{"formula": "Ta16CaPd15", "sg": "I4mm", "xc": "r2SCAN+D3(BJ)-ATM+SOC", "mean density of states in a window of roughly ±0.4 eV centred on EF [states/eV per atom]": 0.681}
{"formula": "LiZn₂GaO₄", "sg": "I4̄2m, No. 121", "case": "Cu_Zn defect, 1 in 8", "xc": "r2SCAN+D4", "remark": "doubtful: the run may have ended in a false, metastable or unconverged electronic or spin state", "highest spin magnetic moment among all atomic sites [μ_B]": 0.630}